Formula; System; Theory; Remark; Average ICOHP of the Br-Nb bonds for added Br coordinated to 3 Nb [eV]; Mean BO(Br–Nb) by ICOBI, added Br bonded to 3 Nb
Nb(110) + 3.3 Br/nm² (adsorbed on the bare surface); periodic surface cell, 0.92 nm² in area; r2SCAN+rVV10; from a provisional projection; -2.02; 0.32